Q: What does GGA-PBEsol give for TiMnCo4 in F-43m?
A: The enthalpy of formation is -0.2 eV per atom.